Computed values

| crystal | symmetry | system | theory | remark | result |
|---|---|---|---|---|---|
| W (tungsten) | Im3̄m, No. 229 | ordered substitutional alloy with Be occupying 1/16 of the W sites, uncharged W₁₅Be ordered cell, symmetry Pm-3m | r2SCAN | - | lattice constant a_avg expressed for the parent unit cell 3.146 Å |
| Cu (copper) | Fm3̄m, No. 225 | ordered substitutional alloy with Y occupying 1/16 of the Cu sites, neutral Cu₁₅Y cell, space group Im-3m | r2SCAN | - | lattice constant a_avg expressed for the parent unit cell 3.683 Å |
| Ge (germanium) | Fd3̄m, No. 227 | ordered substitutional alloy with Be occupying 1/16 of the Ge sites, charge-neutral Ge₁₅Be cell with F4̄3m symmetry | r2SCAN | - | lattice constant a_avg expressed for the parent unit cell 5.623 Å |
| InP (indium phosphide) | F4̄3m, No. 216 | ordered substitutional alloy with Sb occupying 1/8 of the P sites, charge-neutral In₈P₇Sb cell with F4̄3m symmetry | r2SCAN | - | lattice constant a_avg expressed for the parent unit cell 5.989 Å |
| Mo | Im-3m | ordered alloy with Sn on 1 of 16 Mo sites, neutral Mo15Sn cell of symmetry Pm-3m | r2SCAN | - | lattice constant a_avg expressed for the parent unit cell 3.169 Å |
| Ru | P63/mmc | ordered alloy with Cu on 1 of 16 Ru sites, neutral Ru15Cu cell of symmetry P-6m2 | PBEsol | - | lattice constant a_avg expressed for the parent unit cell 2.687 Å; mean c lattice constant per host cell 4.239 Å |
| AlN (aluminum nitride) | P6₃mc, No. 186 | ordered substitutional alloy with Sn occupying 1/8 of the Al sites, Al₇SnN₈ ordered on the wurtzite lattice, uncharged cell, space group Cm (No. 8) | PBEsol | may be of another magnetic state | lattice constant a_avg expressed for the parent unit cell 3.171 Å; mean b-axis length of the host's cell 3.165 Å; mean c lattice constant per host cell 5.147 Å; mean interaxial angle β of the host cell 89.83 degrees; mean cell angle γ of the host's cell 119.94 degrees |
| Si | Fd-3m | ordered alloy with Te on 1 of 16 Si sites, neutral Si15Te cell of symmetry R3m | RPBE | a metastable form, as the cell has a lower one with no load | lattice constant a_avg expressed for the parent unit cell 5.556 Å; average unit-cell angle α referred to the host lattice 89.41 degrees; mean interaxial angle β of the host cell 89.41 degrees; mean cell angle γ of the host's cell 89.41 degrees |